Simulation summary

[r2SCAN] rhombohedral Hf2RhAl3 (space group R-3m), neutral V_Al center, calculated in a cell of 24 atoms: density of electronic states g(E) within roughly 0.4 eV on either side of the Fermi level = 0.718 states/eV per atom
[PBEsol] trigonal Ba2SH2 (space group P-3m1): low-frequency dielectric constant = 10.9